Computed values

Within GGA-PBE, a phosphorus dopant on a tellurium site (3-fold site) in a sheet of antimony tritelluride (Sb<sub>2</sub>Te<sub>3</sub>) (x_P = 3.7%) is found to have a height between the outermost atoms of 7.470 Å, a mean distance from the doped site to its 3 nearest neighbours of 2.644 Å and a change in area per atom of -1.339 %.